Simulation summary

Crystal & System & Functional & WBI(Te–Cl) & Wiberg bond order between Te and the oxo ligand & Minimum Te–OH Wiberg bond order & Largest Te–hydroxide Wiberg bond order & Wiberg bond index between tellurium and the aqua ligand \\
\hline
aqueous-phase [TeOCl(OH)2(H2O)]− & dist. sq. pyramidal, mult. = 1 & ωB97M-V/SMD//B3LYP-D4 with no outer waters & 0.24 & 1.11 & 0.60 & 0.66 & 0.07 \\